Calculated properties

| compound | space group | method | result |
|---|---|---|---|
| orthorhombic ScMgInGa | Pmmm | r²SCAN | electrons per atom (filled shells, Sc 3d) 2.1; band centre from the Fermi level (filled shells, Sc 3d) -1.59 eV; electrons per atom (filled shells, In 5s) 1.2; band centre from the Fermi level (filled shells, In 5s) -5.90 eV; electrons per atom (filled shells, In 5p) 2.6; band centre from the Fermi level (filled shells, In 5p) -2.94 eV |
| orthorhombic CaSn₄ | Imma | r²SCAN | mean Bader charge (Ca) 1.36 e; mean Bader charge (Sn) -0.34 e |
| orthorhombic PrIrGe | Pnma | r²SCAN | bulk modulus 118 GPa |
| Zr5GaSn3 | P63/mcm | r²SCAN | bulk modulus 115 GPa |